Simulation summary

Crystal & Case & Functional & Remark & Result \\
\hline
amorphous InGaZnO4 quenched at 3 K/ps & O atom (bonded to 1 In and 3 Zn; 2.88 Å from the defect) at an O vacancy holding one H (charge +1; as H on metal; the missing O was bonded to 1 Ga and 3 Zn; nearest metals Ga at 1.8 Å, Zn at 1.9 Å, Zn at 2.9 Å, Zn at 3.1 Å and Ga at 3.3 Å) & HSE06 on r²SCAN geometries & such values missed their lab check; a learned potential made the glass; includes a lasting rearrangement of the glass & ¹⁷O NMR quadrupolar coupling parameter C_Q -0.92 MHz \\
amorphous form of In2O3 & O atom (bonded to 4 In at 2.13 to 2.20 Å), defect-free, melt-quenched sample 2 & DFT (r2SCAN) & such values missed their lab check; a learned potential made the glass & ¹⁷O NMR quadrupolar coupling parameter C_Q -1.93 MHz; ηQ 0.65 \\
non-crystalline In–Ga–Zn oxide with [In]:[Ga]:[Zn] = 4:2:3 & O atom (bonded to 2 In and 2 Ga at 1.89 to 2.30 Å), defect-free, melt-quenched sample 1 & LAK on r²SCAN geometries & such values missed their lab check; a learned potential made the glass & ¹⁷O NMR quadrupolar coupling parameter C_Q 3.16 MHz \\